Task: estimate the DFT (PBEsol) result for LaIn2BiTeS3 [Pm, #6].
Answer: hole conductivity effective mass (directional harmonic mean) 0.107 m_e, Hill-averaged shear modulus GH 14.19 GPa, VRH-averaged elastic modulus E 36.72 GPa, ω_max(Γ) of the simulation cell 245.6 cm⁻¹, alloy formation enthalpy from the P2/m parent compounds LaIn2BiTe4 and LaIn2BiS4 -5.294 meV per atom and VRH Poisson's ratio 0.294

Q: What does MACE-MPA-0 (machine-learned potential) give for Zn4SnGeO8 [C2/m, #12]?
A: The enthalpy of formation is -1.59 eV atom⁻¹.

Task: estimate the DFT (PBEsol) result for Al2CO [P-4m2].
Answer: enthalpy of formation -1.26 eV atom⁻¹

Task: estimate the hybrid DFT (HSE06) result for MoCu2Al [P63/mmc].
Answer: theoretical VBM–CBM gap 0.00 eV

Q: What does DFT (r2SCAN) give for SnSi7C2Ge6 [Imm2]?
A: The density of states N(E) averaged over approximately EF ± 0.4 eV is 0.154 states/eV per atom.

Task: estimate the MACE-MPA-0 (machine-learned potential) result for Ti2Mo2CN [Imm2, #44].
Answer: enthalpy of formation -0.64 eV atom⁻¹

Q: What does DFT (r2SCAN) give for K3Cd2Cl7 [I4/mmm, #139]?
A: The enthalpy of formation is -1.80 eV atom⁻¹.

Q: What does hybrid DFT (HSE06) give for Cs6Br5Cl [P-62m, #189]?
A: The theoretical VBM–CBM gap is 5.46 eV.

Q: What does hybrid DFT (HSE06) give for TiMnRhGe [F-43m, #216] (biaxial ε∥ = -1.6%, (001) plane) (remark: without LO-TO splitting)?
A: The highest Γ-point phonon frequency is 301 cm⁻¹.

Q: What does DFT (LDA) give for Bi3AsSe6 [R3m, #160]?
A: The cell volume per atom is 25.7 Å^3/atom.

Q: What does hybrid DFT (HSE06) give for Zn2LaS3 [P-3m1, #164]?
A: The incompressibility is 80 GPa.

Task: estimate the DFT (r2SCAN) result for InGaCdO4 [Imma, #74] (at the lattice parameters of InGaZnO4).
Answer: mean nearest-neighbour (NN) spacing 1.998 angstrom and mean Cd-site bond distance (CN = 4) 2.098 angstrom

Task: estimate the hybrid DFT (HSE06) result for Rb2KAlF6 [P-3m1, #164].
Answer: cell volume per atom 21.3 Å^3/atom

Task: estimate the HISS result for In4SOTe4 [Imm2] (remark: doubtful: it includes the strain energy of another functional's geometry).
Answer: alloy formation enthalpy from the I41md parent compounds In2STe2 and In2OTe2 0.518 meV per atom

Task: estimate the DD-PBE0 result for SrCaZn2Cl8 [I-4, #82] (+5.4% [001]/[110] shear strain).
Answer: theoretical minimum direct band gap 7.349 eV

Task: estimate the hybrid DFT (HSE06) result for Li2InAlSe4 [I-4, #82].
Answer: density ρ 3.959 g/cm^3, mean nearest-neighbour (NN) spacing 2.462 angstrom, length of lattice vector a 5.930 angstrom, c 11.25 angstrom and Li–neighbour distance averaged over the 4 closest atoms 2.558 angstrom

Task: estimate the DFT (r2SCAN) result for ordered SrSe0.75Te0.25 [I4/mmm, #139] (remark: without LO-TO splitting).
Answer: highest Γ-point phonon frequency 165 cm⁻¹

Q: What does MGGAC give for Cd2Zn3Se3Te2 [R3m]?
A: The theoretical VBM–CBM gap is 1.21 eV.

Task: estimate the hybrid DFT (HSE06) result for ferroelectric lithium tantalate.
Answer: theoretical minimum direct band gap 4.917 eV
Experimentally, LiTaO3 (R3c) has a smallest direct gap of 4.9 eV (298 K).

Task: estimate the AM05 result for Zr2Zn3In [Pmm2, #25].
Answer: cell volume per atom 17.9 Å^3/atom

Q: What does AM05 give for CaAuAs [Amm2, #38]?
A: The density of states N(E) averaged over approximately EF ± 0.4 eV is 0.266 states/eV per atom.

Q: What does DFT (PBEsol) give for Rh3Al [Pm-3m, #221]?
A: The cell volume per atom is 13.5 Å^3/atom.

Q: What does DFT (r2SCAN) give for Pt4Pd3Si [I4/mmm, #139] (+3.38% [110]/[001] shear strain)?
A: The lowest optical phonon frequency at Γ (imaginary shown as negative) is 68.66 cm⁻¹.

Task: estimate the DFT (r2SCAN) result for Hg2SnSiAs4 [I-4, #82] (biaxial ε∥ = -1%, (001) plane).
Answer: lowest optical phonon frequency at Γ (imaginary shown as negative) 24.01 cm⁻¹

Task: estimate the DFT (PBEsol) result for Na2SrPbI6 [R3, #146] (remark: without LO-TO splitting).
Answer: highest Γ-point phonon frequency 141 cm⁻¹

Task: estimate the DFT (PBEsol) result for CaAgSb [P63mc, #186].
Answer: C44 37.75 GPa, VRH Poisson's ratio 0.263, longitudinal wave velocity of the polycrystalline aggregate 4.048 km/s, polycrystalline shear wave velocity 2.295 km/s and ΘD (elastic) 263.3 K

Task: estimate the DFT (PBEsol) result for Mg2CdZn2S5 [I-4m2, #119].
Answer: lowest optical phonon frequency at Γ (imaginary shown as negative) 52.36 cm⁻¹, orientationally averaged electronic relative permittivity εr,∞ 5.273, isotropic average of the lattice thermal conductivity tensor at room temperature 9.798 W/(m·K), lattice contribution to the thermal conductivity normal to the c axis at room temperature 11.59 W/(m·K), mean phonon thermal conductivity κph at room temperature, excluding phonon-isotope scattering 10.22 W/(m·K) and n_avg (long-wavelength limit, mean over directions) 2.296

Task: estimate the DFT (PBEsol) result for Pb4SnSSe4 [R3m].
Answer: length of lattice vector a 4.264 angstrom, c 52.23 angstrom, density ρ 7.848 g/cm^3 and mean nearest-neighbour (NN) spacing 3.000 angstrom

Q: What does DFT (PBEsol) give for V2IrC [R3m, #160]?
A: The cell volume per atom is 11.2 Å^3/atom.

Task: estimate the DFT (PBEsol) result for SrGe4Se2S3 [Immm, #71].
Answer: cell volume per atom 21.8 Å^3/atom

Task: estimate the hybrid DFT (HSE06) result for akimotoite (MgSiO3) [R-3] (+1.5% uniaxial strain along [1-100]).
Answer: theoretical minimum direct band gap 8.062 eV
In experiments on unstrained MgSiO3 (enstatite, Pbca), the band gap is 8.8 eV (300 K, normal-incidence specular reflectance).

Task: estimate the DFT (LDA) result for In2SnF4 [I4/mmm, #139].
Answer: lowest optical phonon frequency at Γ (imaginary shown as negative) 51.40 cm⁻¹